## atomic H adsorbed on Ru(0001) precovered with 9.8 O per nm², 1.02 nm² cell
rev-vdW-DF2 results
q_Bader(ads): -0.18 e
work-function difference between the surface with and without the adsorbate: -0.03 eV
top harmonic vibrational frequency of the adsorbed species: 1252 cm⁻¹

## Rh(cyclo[CH2CH2CHCHCH2CHCHCH])Cp adsorbed on Rh(111)
rev-vdW-DF2 results
remark: a bond is so stretched that an adsorbate may be little more than its pieces
q_Bader(ads): -0.12 e
work function shift on adsorption at 1 adsorbate per 1.57 nm²: -1.21 eV
top harmonic vibrational frequency of the adsorbed species: 3079 cm⁻¹

## tBuCOOH adsorbed on amorphous SiO2 with 4.1 F per nm², coverage 0.69 × 10¹⁴ cm⁻², molecular state
r²SCAN+rVV10 results
remark: one small patch, and a learned potential made the glass; the surface is metastable, as it has a lower form
total Bader charge summed over the adsorbate atoms, net of nuclear charge: 0.02 e
adsorption-induced change in vacuum level, ΔE_vac: -0.27 eV

## BCl adsorbed on Mo(110)
rev-vdW-DF2 results
q_Bader(ads): -0.61 e
work function shift on adsorption at 1 adsorbate per 1.12 nm²: 0.26 eV
top harmonic vibrational frequency of the adsorbed species: 821 cm⁻¹

## acetone adsorbed on bare TiN(100), coverage 0.86 per nm², intact
r²SCAN+rVV10 results
total Bader charge summed over the adsorbate atoms, net of nuclear charge: -1.01 e
ΔΦ_ads: 0.55 eV